First-principles data

r2SCAN ΔSCF on r2SCAN+rVV10 geometries gives a surface Hf atom (bonded to 6 O, and to O of the adsorbate; 1.9 Å below the adsorbate-free surface's top heavy atom; one of 2 alike) beside the adsorbed product of the step Fe(CO)5 → Fe(CO)4* + CO on hydroxylated monoclinic HfO2(-111) surface (2.3 terminal OH/nm², 2.3 bridging OH/nm²) (adsorbed at an areal density of 0.76/nm²) (remark: its lab check passed, but had no case like this; the product may have lower forms; less sure for a transition metal in a compound) an initial-state contribution to the Hf 4f7/2 core-level shift relative to the substrate peak of 0.14 eV.